α-quartz SiO2 (P3221), Mg on Si's site next to a vacancy of O, net spin 1 μB at charge -1 and 0 μB at charge -2, in a metastable form at charge -2 by DD-r2SCAN => ε(2-/-) − E_v 7.25 eV, E_c − ε(2-/-) 3.33 eV
the reaction CH3OH* → CH3O* + H* on Ru(0001) precovered with 2.9 CH2CHCH2 per nm², 1.02 nm² cell by harmonic transition-state theory on optB88-vdW//rev-vdW-DF2 (remark: the same calculation in rev-vdW-DF2 missed its lab check on clean surfaces' barriers; any barrier to entering the layer is left out) => log₁₀ of the reaction probability per gas-surface collision at 300 °C, without blocking by the layer -2.3
trigonal YOF, Pd incorporated on the Y sublattice by r2SCAN with HSE06 band edges => 0–0 transition energy for hole capture starting from charge state -2 4.13 eV, reorganisation energy λ for hole capture by a centre of charge -2 1.48 eV, average vibrational quantum for hole capture by a center of charge -2 54 meV, S (Huang–Rhys, lower bound) for h⁺ capture at q = -2 27.4, ΔE_b (classical, nonradiative hole capture, q = -2) 1.19 eV, full width at half maximum of the emission band at 300 K for hole capture at charge -2 0.75 eV
θ-TaN, As–vacancy pair moving on the N sublattice, path: the lowest for long-range travel within one plane by RPBE (remark: a doubtful electronic state; not checked against measurements) => migration barrier 4.67 eV
the reaction SiH2Cl2* → SiHCl2* + H* on Ni/Si-terminated NiSi(111) precovered with 1.3 iPr-amd per nm², 1.54 nm² cell, iPr-amd: N,N'-diisopropylacetamidinate by RPBE//rev-vdW-DF2 (remark: the saddle is mainly another motion than the bond's breaking; the clean surface's cell may differ in width) => TS energy shift, covered minus clean surface, gas-referenced 0.35 eV
monoclinic ZnGaInO4 (P2/m, no. 10), Al incorporated on the Zn sublattice paired with the In vacancy, cation-ordered model, 6-fold O-coordinated In site, mean neighbour distance 2.19 Å, spin moment 1 μB at charge -1 and 0 μB at charge -2 by r²SCAN (remark: this method missed its lab check) => ε(2-/-) − E_v 0.46 eV, E_c − ε(2-/-) 1.33 eV
aqueous SiF3-OSiH3 + F⁻ reaction (Si–O cleavage, SiO2 cluster model), explicit solvation by 2 further H2O, 1 mol dm⁻³ etchant, by an associative mechanism by B3LYP-D4/C-PCM (remark: this method missed its lab check) => increase in Gibbs energy at 25 °C across the pair of points setting the barrier in ωB97M-V 44.2 kJ mol⁻¹
monoclinic HfO2 (P2_1/c, no. 14), Ca incorporated on the Hf sublattice paired with S incorporated on the O sublattice, charge -1, spin 1/2, on the O site with 3 Hf at a mean 2.08 Å, about C1 symmetry, nucleus: Ca with 6 O at 2.19 to 2.40 Å and 1 S at 2.90 Å, part of the defect, 2.9 Å from the atom with the most spin by PBEsol on HSE06 geometries (remark: this charge is never the stable one) => C_Q(⁴³Ca) -3.25 MHz, net spin within the atom's Voronoi cell 0.018 electrons